Computed values

DFT-r2SCAN gives PdZn on c-BN(110) a specific interface energy γi of 4.01 J/m^2.